Computed values

We ran DFT-HSE06 on a F interstitial in α-quartz silica (global-minimum configuration found for each charge state) (remark: the supercell may bias an open shell's anisotropy; not checked against measurements) and found that its formation energy relative to the unstrained crystal at -1.5% hydrostatic volume strain, defect charge 0 is 82 meV, its formation energy relative to the unstrained crystal at +1.5% hydrostatic volume strain, defect charge 0 is -77 meV, its strain-induced shift in formation energy under -2% in-plane biaxial strain on (001), charge state q = 0 is 232 meV, its strain-induced shift in formation energy under +2% in-plane biaxial strain on (001), charge state q = 0 is -196 meV, its E_form(ε = -1%) − E_form(ε = 0), uniaxial σ ∥ [100], q = 0, lowest-energy orientation is 30 meV and its E_form(ε = +1%) − E_form(ε = 0), uniaxial σ ∥ [100], q = 0, lowest-energy orientation is -85 meV.

We ran ωB97X-D3(BJ) on the gas-phase formation of Cu(HCOO) and HCl from CuCl and HCOOH by protonolysis and found that its distance between the Cu and Cl atoms of the reacting bond in the first reactant is 2.08 Å, its Mayer's bond order for the reacting copper-chlorine bond in the first-listed reactant is 0.94, its Hirshfeld partial charge on the Cu atom of the first reactant is 0.42 e, its length of the hydrogen–oxygen bond that reacts in the second reactant is 0.97 Å and its second-reactant Mayer bond order for the H–O bond that undergoes reaction is 0.95.